compound & symmetry & method & net spin moment [μB/atom] \\
\hline
LiHF2 & R-3m & DFT (r2SCAN) & 0.00 \\